1. In₂Te₃ [Imm2], at 300 K: r2SCAN+rVV10 phonon frequency at 50% of cumulative κ_lat (grain size 100 nm) 35 cm⁻¹, phonon frequency at 90% of cumulative κ_lat (grain size 100 nm) 62 cm⁻¹
2. SnS₂ [R-3m]: r2SCAN+rVV10 temperature derivative of thermal pressure in the a direction at 300 K 1.6 MPa/K, compressive thermal stress along b per unit temperature rise in a fixed cell at 300 K 1.6 MPa/K, thermal pressure slope ∂Pth/∂T along c at 300 K 0.64 MPa/K